Calculated properties

r²SCAN+rVV10 predicts that Cs<sub>3</sub>CeNd<sub>2</sub>S<sub>6</sub> (space group No. 12) has a Ce site magnetic moment without the 4f moments on Nd of 0.99 μ_B.